Compound; Symmetry; System; Functional; Remark; Result
Sn2Si3; Cm; Sb substituting for Sn (site 1 of 4), 1 in 12; PET-OMAD-S (machine-learned potential); -; energy of substitution 0.46 eV
TiNb₂Mo intermetallic; Fm3̄m; (110) surface, film thickness 11.3 Å; HSE06 hybrid DFT; doubtful; near-Fermi-level density of states (DOS, window half-width ≈ 0.2 eV) 1.107 states/eV per atom
AlGa₃P₂As₂; P1̄; -; DFT-LDA; -; electron effective mass 0.20 m0
chalcopyrite AgInS₂; -; Au_In, 1 of 8 replaced; r2SCAN meta-GGA; -; energy of substitution 3.20 eV
Ti₃AlGa intermetallic; Cm; -; DFT (PBEsol); -; volume 15.8 A^3/atom
Ti₅Rh intermetallic; P4/mmm; W_Ti (next to 1 Rh and 12 Ti), 1 of 20 replaced; DFT (PBEsol); -; near-Fermi-level density of states (DOS, window half-width ≈ 0.4 eV) 1.354 states/eV per atom
GeSiC; Cm; (010) surface, film thickness 9.9 Å; r2SCAN meta-GGA; -; "⟨d_NN⟩ 1.794 Å; shortest nearest-neighbor distance 1.378 Å"
SrLaAuIn intermetallic; F4̄3m; Ca_La, 1 of 8 replaced; WC; doubtful: it includes the strain energy of another functional's geometry; energy of substitution 0.02 eV
LaZn3Al; I4mm; -; MS0; doubtful: it includes the strain energy of another functional's geometry; formation energy from the elements -0.41 eV per atom
cadmium zinc selenide (Cd₄ZnSe₅); R3m; (112̄0) surface, film thickness 4.2 Å; r2SCAN+D3(BJ); doubtful: it includes the strain energy of another functional's geometry; surface energy per unit area 0.40 J m-2
MgMoPt6; P4/mmm; neutral Mo-on-Pt antisite (next to 4 Mg and 8 Pt), 32-atom cell, from the pure elements; r2SCAN meta-GGA; -; ΔE_f 1.85 eV
CrNbCN; R3m; Mo_Nb, 1 of 7 replaced; r2SCAN+rVV10; doubtful; "near-Fermi-level density of states (DOS, window half-width ≈ 0.4 eV) 0.229 states/eV per atom; spin polarization ratio near the Fermi energy -39.07 %; cell spin magnetic moment 13.21 μ_B; largest local magnetic moment (spin contribution) 2.262 μ_B"
CoPt₂ intermetallic; I4₁/amd; (110) surface, film thickness 4.0 Å; PBEsol+SOC; -; WF 4.99 eV
MnCo5Ga2; I4/mmm; (100) surface, 8.0 Å film; r2SCAN meta-GGA; -; "near-Fermi-level density of states (DOS, window half-width ≈ 0.2 eV) 0.706 states/eV per atom; spin polarization ratio near the Fermi energy -42.86 %; largest local magnetic moment (spin contribution) 3.802 μ_B"
MgTl2SnS4; I-42m; Ga substituting for Sn, 1 in 4; r2SCAN+rVV10; -; "calculated largest gap near E_F 1.030 eV; calculated energy gap between occupied and unoccupied states 0.000 eV"
Zr₆TiBi₂ intermetallic; P6̄2m; -; r2SCAN meta-GGA; -; formation energy from the elements -0.30 eV per atom
BaAu₄Bi intermetallic; F4̄3m; -; AM05; -; formation energy from the elements -0.38 eV per atom
CaSnSeS; I-4m2; -; r2SCAN meta-GGA; -; formation energy from the elements -1.39 eV per atom
lanthanum gold antimonide (La₃Au₃Sb₄); I4̄3d; Bi_Sb, 1 of 16 replaced; PET-OMAD-S (machine-learned potential); -; energy of substitution 0.35 eV
SnGeSe2; P21/m; sheet, 2 layers; rVV10; -; energy of cleavage 0.52 J m-2
magnesium manganese oxide (MgMn₅O₈); I4̄m2; Fe_Mn (site 1 of 2), 1 of 10 replaced; DFT (PBEsol); not the ground state; energy of substitution 1.06 eV
cesium potassium zinc arsenide (CsKZn₂As₂); P3̄m1; -; PET-MAD-S 1.6 (machine-learned potential); -; formation energy from the elements -0.60 eV per atom
Ag₄Zn₂Al intermetallic; Cmmm; Si_Al, 1 of 4 replaced; r2SCAN meta-GGA; -; "a-axis lattice constant 6.972 Å; length of lattice vector b 8.166 Å; lattice parameter c 4.157 Å; mean distance between the dopant and its 12 nearest neighbours 2.793 Å; ΔV_atom/V_atom -0.300 %"
SnGe₄Se₄Te; R3m; -; r2SCAN meta-GGA; doubtful: the gap is so narrow that the bands may be inverted; electron effective mass 0.24 m0